DFT results

DFT-r2SCAN predicts that CuLaMnO$_2$P$_2$Th [P4/nmm] has a mass per unit volume of 7.20 g/cc, an E$_{coh}$ of 5.88 eV/atom and a total DOS at the Fermi energy of 0.21 per eV per atom.
r²SCAN+U gives Mn$_3$O$_{10}$Si$_2$ [Pnnm] a K$_0$ of 275 GPa.
DFT-r2SCAN gives Au$_2$TcTl$_5$ [C2/m] a mass per unit volume of 12.52 g/cc, a ΔE vs. competing phases of 66 meV/atom, an E$_{coh}$ of 2.92 eV/atom and a total DOS at the Fermi energy of 0.50 per eV per atom.
DFT-r2SCAN predicts that Ge$_2$N [Cc] has a magnetic moment of 0.00 μ_B/atom.
DFT-r2SCAN predicts that Ir3O5 [C2/c] has an E$_{form}$ of -0.60 eV/atom.
r²SCAN+U predicts that LiCuZnCrO4 [P2/m] has an E$_{form}$ of -1.77 eV/atom.
r²SCAN with independent particles and HSE06's gap predicts that K$_2$O$_3$Sn [Pnma] (gap: HSE06, wavelength: 589, thickness: 500) has a spread in the absorption edge across light polarizations of 0.42 eV, a linear absorption coefficient at a wavelength of 589 nm of 0.00 per μm, a photovoltaic efficiency limit for an absorber thickness of 500 nm of 0.0 %, an IPA optical dielectric constant of 2.91 and an Abbe no. of 31.1.
r²SCAN+rVV10 gives Cu2HfRuS5 [P63/mmc] a mass per unit volume of 5.23 g/cc, a ΔE vs. competing phases of 258 meV/atom, an E$_{coh}$ of 4.78 eV/atom and a total DOS at the Fermi energy of 0.48 per eV per atom.
DFT-r2SCAN predicts that Ta2V6Ru16ZnGe7 [Fm-3m] (remark: the magnetic order is undecided) has a magnetic moment of 0.00 μ_B/atom.
r²SCAN+U gives FeMo$_2$O$_8$Rb [P$\bar{3}$] a mass per unit volume of 3.72 g/cc and a ΔE vs. competing phases of -10 meV/atom.
G0W0@r²SCAN, before the exciton predicts that Mg2AlNbO6 [Pna21] has a calculated fundamental gap from G0W0 without electron–hole interaction of 6.48 eV.
r²SCAN+rVV10 predicts that PdIr2S4 [P21/c] has a calculated minimum direct band gap of 1.25 eV.